IrCaB (No. 187) by PET-OMat-S (machine-learned potential) → atomic volume 17.0 Å³/atom
CuAu-type IrNb, -1.6% biaxial strain in the (110) plane by HSE06 hybrid DFT (remark: without LO-TO splitting) → top zone-centre optical mode 221 cm^-1